Simulation summary

compound & system & method & remark & result \\
\hline
O vacancy near the interface of HfO2/SiO2 on Si(001) (model 2) & 3.1 Å into amorphous HfO₂ from interface 3 (the second SiO₂/HfO₂ interface), site bonded to 3 Hf & HISS & one site in one model; a nearby site is lower; a lower state of another sort isn't counted; includes a wider rearrangement of the stack; not converged with the cell's size; a lower structure may be missing; the same calculation in HSE06 missed its lab check & (+2/+1) charge transition level above the Si VBM 0.71 eV \\
an O vacancy with added 2 H near the interface of Si4O5N2 on Si(001) & 0.6 Å into the amorphous Si4O5N2 from interface 1 & TASK & one site in one model; one charge is only metastable; the same calculation in HSE06 missed its lab check & (+2/+1) charge transition level above the Si VBM -0.54 eV; (+2/0) charge transition level above the Si VBM -1.58 eV; (+1/0) charge transition level above the Si VBM -2.62 eV \\
N on Si's site with added H near the SiO₂/Si(001) interface, model 2 & d_int = 0.8 Å (in a-SiO₂, from interface #1) & HISS & one site in one model; a metastable level in HSE06; includes a wider rearrangement of the stack; its rebonding leaves an atom further out short of a bond; its depth differs with its charge; the same calculation in HSE06 missed its lab check & (+2/+1) charge transition level above the Si VBM 0.18 eV \\
sulfur substituting for silicon with added hydrogen close to the interface between Si₃N₄ and Si(001) & at a depth of 3.3 Å in the Si from interface 1 & DFT-HSE06 & one site in one model; one charge is only metastable; this method missed its lab check & (+3/+1) charge transition level above the Si VBM -0.27 eV; (+2/+1) charge transition level above the Si VBM -0.74 eV \\